Simulation summary

| formula | space group | method | remark | energy relative to the composition-weighted average of IrGe and IrPb in their Pnma forms [meV atom⁻¹] |
|---|---|---|---|---|
| Pb3Ir4Ge | #25 | PET-OMAD-S (machine-learned potential) | doubtful: the cell and its end members may not have kept one structure | 52.75 |